Simulation summary

Calculations on Cl on O's site in amorphous In-Ga-Zn oxide (In:Ga:Zn = 5:1:6) with DD-PBE0 (remark: a learned potential made the glass; not checked against measurements; some of the neutral vacancies are shallow in r2SCAN, and may ionise in a larger cell) yield a standard deviation over sites of the Fermi level, counted upwards from the conduction band minimum, at which the ion takes two electrons and parts into a neutral O vacancy and a distant ion (charge +1) of 0.36 eV.